At the GW (G0W0 from PBEsol) level, the (110) surface plane of In2SnSe (space group I-42d, tetragonal) (slab thickness = 4.5 Å) shows a computed band gap of 2.21 eV.
At the hybrid DFT (HSE06) level, the (001) surface of K2TeSe3 (space group P21/c) (12.5 Å film) shows a computed band gap of 2.74 eV.
According to TM, the (010) surface plane of Bi2Te2Se (space group P2_1/m, monoclinic) (slab thickness = 10.8 Å) (remark: doubtful: the cell's symmetry or starting geometry may have kept it from a lower structure) has a computed band gap of 0.45 eV. As measured, Bi2Te2Se (R-3m) has a band gap of 0.3 eV (n-type).
According to vdW-DF2, the (11-20) surface of Ti4AuGaC2 (space group P-6m2) (7.6 Å film) has a computed band gap of 0.00 eV.
At the DFT (r2SCAN) level, the (11-20) surface plane of BaZrPd2Sb2 (space group P-3m1, trigonal) (slab thickness = 6.8 Å) shows a computed band gap of 0.00 eV.
At the HSEsol level, YRuPbSi (space group P2_1/m, monoclinic) shows a computed band gap of 0.00 eV.
At the hybrid DFT (HSE06) level, the (100) surface plane of PdGaAl (space group I4mm, tetragonal) (slab thickness = 6.7 Å) shows a computed band gap of 0.00 eV.
At the r²SCAN+SOC level, the (100) surface of HfPd2Cu (space group I4/mmm) (9.8 Å film) shows a computed band gap of 0.00 eV.
According to hybrid DFT (HSE06), the (100) surface of BaLaFeO4 (space group I4mm) (5.6 Å film) has a computed band gap of 1.88 eV.
At the HSE03 level, the (001) surface of Nb2V2C3 (space group C2/m) (10.0 Å film) shows a computed band gap of 0.00 eV.
According to hybrid DFT (HSE06), CoAl3 (space group P4_2/mnm, tetragonal) has a computed band gap of 0.00 eV.
At the hybrid DFT (HSE06) level, PdAu2Zn6 (space group C2/m, monoclinic) shows a computed band gap of 0.00 eV.
At the hybrid DFT (HSE06) level, NaAuC2 (space group P-6m2) shows a computed band gap of 2.77 eV.
According to HSE12s, SrLaGa2 (space group P21/m) has a computed band gap of 0.00 eV.
At the HISS level, a two-dimensional crystal of WSeTe (space group Pmmn, orthorhombic) (1-layer slab) shows a computed band gap of 1.70 eV.
According to MS-PBEl, the (010) surface plane of MgTiAu4 (space group Cmmm, orthorhombic) (slab thickness = 4.3 Å) has a computed band gap of 0.00 eV.
At the HSE12s level, a (001) slab of Mg2ZnO3 (~13 Å slab cut parallel to {100} of the cubic parent structure, with Cu occupying the outermost Zn sites) shows a computed band gap of 0.00 eV.
At the optB88-vdW level, La4Sc4Ge4CN (space group Cmmm, orthorhombic) shows a computed band gap of 0.00 eV.
According to hybrid DFT (HSE06), the (110) surface plane of Pt3Ni7 (space group Pmm2, orthorhombic) (slab thickness = 8.4 Å) has a computed band gap of 0.00 eV.
At the DFT (PBEsol) level, the (001) surface plane of PdGa (space group P2_13, cubic) (slab thickness = 9.8 Å) shows a computed band gap of 0.00 eV.
At the hybrid DFT (HSE06) level, Ni4Bi2Sb2As3P (space group P1) shows a computed band gap of 0.00 eV.
At the hybrid DFT (HSE06) level, La3P2 (space group R-3m) shows a computed band gap of 0.00 eV.
At the hybrid DFT (HSE06) level, the (101) surface plane of Cs2VCl4Br2 (space group I4/mmm, tetragonal) (slab thickness = 11.9 Å) shows a computed band gap of 2.12 eV.
According to r²SCAN+D3(BJ)-ATM, the (110) surface plane of Y2PdGa (space group Fm-3m, cubic) (slab thickness = 12.4 Å) has a computed band gap of 0.00 eV.